Simulation summary

With r2SCAN + spin-orbit coupling, we obtain for AuBS2 in C2/c a undoped Seebeck coefficient with scattering by density of states (900 K) of 674 μV/K.
With r2SCAN+U and HSE06, we obtain for Mn3O4 in I41/a a strongest infrared line of 476 cm-1, a strongest infrared line's intensity of 1715 km/mol, a total infrared intensity of 4785 km/mol and a highest polar longitudinal frequency of 695 cm-1.
Calculations on Ca2Nb2O7 in P21 (at 600 K) with r2SCAN yield a lattice thermal conductivity (a) of 2.2 W/(m K), a lattice thermal conductivity (b) of 1.7 W/(m K) and a lattice thermal conductivity (c) of 1.3 W/(m K).
Calculations on Cs2Pd3Se4 (cesium palladium selenide) in Fmmm with r2SCAN+rVV10 (remark: without LO-TO splitting) yield a top optical phonon of 249 cm⁻¹.
With r2SCAN, we obtain for K2PdO2 (potassium palladium oxide) in Immm an energy above hull of 0.0 meV/atom, a cohesive energy of 3.48 eV/atom and a density of 4.47 g/cm³. In the lab, it shows a density of 4.436 g/cm³ (X-ray density, X-ray diffraction).
Calculations on Hf4AlAs (hafnium aluminum arsenide) in I422 with r2SCAN yield an electron phonon coupling lambda of 0.23, a three lowest branches share of lambda of 24 %, a superconducting temperature of 0.00 K, a superconducting temperature anisotropic of 0.00 K, a Sommerfeld coefficient with phonon enhancement of 5.4 mJ/(K² mol of formula units) and a states of both spins at Fermi level of 0.31 per eV per atom.
Calculations on SrGe2P2 in R-3m (at 600 K) with r2SCAN+rVV10 yield a median free path (heat carriers) of 12 nm, a median speed (heat carriers) of 2.3 km/s and a median lifetime (heat carriers) of 4.7 ps.
With HSE06 + spin-orbit coupling, we obtain for α-Zr2N2S a undoped Seebeck coefficient (900 K) of -154 μV/K.
Calculations on Rb2LiPO4 in Cmc21 with r2SCAN (remark: signs depend on the cell's orientation) yield a piezoelectric stress coefficient (e15) of -0.02 C/m², a piezoelectric stress coefficient (e24) of 0.00 C/m², a piezoelectric stress coefficient (e31) of 0.01 C/m², a piezoelectric stress coefficient (e32) of -0.03 C/m² and a piezoelectric stress coefficient (e33) of 0.07 C/m².
Calculations on holes in TiGeTe4 in Cmc21 with HSE06 + spin-orbit coupling yield a highest power factor over relaxation time (with a coefficient of at least 100 microvolt per K, 300 K) of 3.3 ×10¹⁰ W/(m K² s).
Calculations on SrTaO2N in Cc with r2SCAN yield a largest Pockels coefficient of 69.0 pm/V, a largest n3r of 1265 pm/V and a largest n3r over the permittivity along the field of 17.3 pm/V.
Calculations on Ga3CuAs2Se2 in P-4m2 with r2SCAN + spin-orbit coupling (remark: The undoped crystal's own electrons and holes change the coefficient by 10 μV/K or more up to 10¹⁹ per cm³ at 600 K and up to 10²⁰ at 900 K, and the second set's often at heavier doping and lower temperature too. Those values, of which some even have their sign reversed, hang on the gap, and on giving electrons and holes the same relaxation time. r2SCAN usually makes a gap too narrow. HSE06 gives these bands a gap of 0.91 eV) yield a undoped Seebeck coefficient with scattering by density of states (300 K) of -406 μV/K, a undoped Seebeck coefficient with scattering by density of states (600 K) of -180 μV/K and a undoped Seebeck coefficient with scattering by density of states (900 K) of -113 μV/K.